Computed values

TaNbN [P4/nmm]; HISS+SOC; theoretical band gap E_g: 0.00 eV